Calculated properties

Formula	Space group	System	Theory	Remark	Result
InP (F-43m) with Cd on 3.12% of the In sites (6.1×10²⁰ cm⁻³)	-	periodic array of neutral dopants, at the undoped r2SCAN+rVV10 lattice, no spin-orbit coupling	HSE06 on r²SCAN geometries	not checked against measurements	zone-folding-corrected Fermi velocity ratio v_F(doped)/v_F(undoped band) 1; unfolded spectral weight at the Fermi level 94 %; relative Cd weight in the band's Fermi-surface states 2.5 %; fraction of the band on the replaced host atom prior to doping, at the Fermi surface 0.8 %
TaN	P-6m2	free-standing 1.27 nm thick (10-10) film, 10 atomic layers, unlike faces with the top one Ta-terminated	DFT (r2SCAN)	not checked against measurements	energy per atom relative to the bulk crystal at 0 K 0.322 eV per atom; excess energy normalized by the nominal surface area at 0 K 3.04 J m⁻²
aqueous conversion of [NiCl3(H2O)3]⁻ (octahedral, triplet) to [NiCl3(H2O)2]⁻ (square pyramidal, triplet)	-	mass-balanced with liquid-phase water	LC-ωPBE-D3(BJ)/SMD//B3LYP-D4 with no outer waters	not checked against measurements	standard Gibbs free energy change at 25 °C 0.6 kJ mol⁻¹
silver-containing Σ = 5 (001) twist boundary in face-centred cubic Cu	-	taking the place of copper atoms, 1.56 solute atoms per square nanometre	r²SCAN + Landauer transport	this method missed its lab check on pure metals' clean boundaries; may not be converged	ΔRA relative to the clean boundary 0.002 fΩ m²; specific resistance 0.160 fΩ m²; electron reflection coefficient R (mean) 15.1 %; G/A (Landauer) 0.9403 ×10¹⁵ S/m²